First-principles data

- OH-terminated SiO₂(101) (α-cristobalite, single silanols, 4.9 OH nm⁻²), etch step (*O)3GeF + H2O(g) → (*O)2GeF(OH) + *OH (H2O breaking the Ge-O back bond; Ge in place of the reacting Si atom), simulation cell of 1.63 nm²: HSE06-D3(BJ)//r²SCAN+rVV10 with a CCSD(T) cluster correction (remark: r2SCAN+rVV10 missed its lab check on barriers; a higher saddle may lie on the way) Ea (from the adsorbed state) 1.63 eV, E(TS) − E(separated reactants) 0.96 eV, reverse activation energy 0.89 eV
- Zr-substituted InGaZnO₄ (R3m, 11.1% of the Ga sublattice, 1.4×10²¹ cm⁻³), crystalline, separate Ga and Zn layers, periodic dopants (q = 0), undoped r2SCAN cell, w/o SOC: HSE06 on r²SCAN geometries (remark: not checked against measurements) center of the conduction-band Zr d level relative to the valence band edge 6.28 eV, Zr d-band minimum in the conduction band (relative to EV) 6.15 eV, upper edge of the Zr d level in the conduction band relative to the VBM 6.59 eV, fractional occupancy f of the Zr d resonance in the conduction band 0.0 %, Zr character of the Zr d level in the conduction band 59 %